Formula	Space group	Case	Functional	Remark	Result	experiment
InAlP2	P3m1	-2.25% uniaxial strain along [0001]	GW (G₀W₀@r2SCAN)	-	computed smallest direct gap 2.505 eV	Al0.5In0.5P (alloy, F-43m): smallest direct gap 2.61 eV (film, 6e+17 carriers per cm³, p-type cladding layer in laser structure, photoreflectance)
ZnHgSSe	R3m	-1.5% biaxial strain in (0001), no Poisson relaxation	r2SCANh	-	computed smallest direct gap 0.675 eV; energy relative to the unstrained cell 4.738 meV/atom; mean in-plane stress, positive in tension -2.152 GPa	-
CdLi2SiSe4	I-4	-	r2SCAN+D3(BJ)	-	computed smallest direct gap 3.113 eV	-
NaLi3ZrSe4	P-43m	-	WC	-	computed smallest direct gap 3.109 eV	-
marcasite iron disulfide	-	+1.5% biaxial strain in (001), no Poisson relaxation	DFT-HSE06	-	computed smallest direct gap 3.024 eV	-
Al2Se5	I4/m	[100] axis strained uniaxially by -2%	evGW0@r2SCAN	-	computed smallest direct gap 2.892 eV	-
CaZrHf2O7	C2	+2% biaxial strain in the (001) plane, other dimensions held	revM06	-	computed smallest direct gap 7.732 eV	-
Cu3N (copper nitride)	Pm-3m	+1.5% isotropic strain within the (001) plane	DFT-PBEsol	doubtful: the gap is so narrow that the bands may be crossed or inverted	computed smallest direct gap 0.594 eV	Cu3N (Pm-3m): smallest direct gap 1.9 eV (direct Tauc gap, N-rich film sputtered in N2+Ar at 5.0 Pa, surface oxidised, transmission)
BiZn3Sr3As2H3	R3	at 5 GPa	DFT-HSE06	-	computed smallest direct gap 2.034 eV	-
Bi4As2S3	P-3m1	-	HSE06+D3	-	computed smallest direct gap 1.239 eV	-
B-type scandium oxide	C2/m	-	DFT-HSE06	-	computed smallest direct gap 5.542 eV	Sc2O3 (Ia-3): band gap 6.0 eV (approximate)
LaSbO4	C2/c	-	HISS	-	computed smallest direct gap 5.428 eV	-
Ba4Hf3O10	I4/mmm	at 2 GPa	r2SCAN0	-	computed smallest direct gap 6.437 eV	-
K3LiS2	P-4m2	-	DFT-HSE06	-	computed smallest direct gap 3.495 eV	-
CaBeZn2O4	I-42m	-	MS0	-	computed smallest direct gap 2.641 eV	-
CaSrSSe	R3m	-	DFT-HSE06	-	computed smallest direct gap 3.892 eV	-
hexagonal BaBr2	P-62m	-	GW (G₀W₀@r2SCAN)	-	computed smallest direct gap 6.080 eV	-
Co2SbAsSe2	P21	same cell size and shape as Co2SbAsS2	DFT-r2SCAN	-	computed smallest direct gap 0.798 eV	-
TiTeSe4	C2/m	on the lattice of ZrTeSe4	HSE06+D3(BJ)	-	computed smallest direct gap 0.565 eV	-
Ba2OBrI	C2/m	-	Hartree-Fock	-	computed smallest direct gap 10.72 eV	-
HgPbS2	Pmc21	same cell size and shape as CdHgS2	HSE03	-	computed smallest direct gap 1.338 eV	-
Sn2Ge2S2TeSe	Pm	-	DD-r2SCANH	-	computed smallest direct gap 1.499 eV	-
AlGaCu2OSe3	P1	same cell size and shape as Cu2InAlOSe3	r2SCANh	-	computed smallest direct gap 1.481 eV	-
Ga4AlBN6	R3	at 6 GPa	DD-PBE0+SOC	-	computed smallest direct gap 4.563 eV	-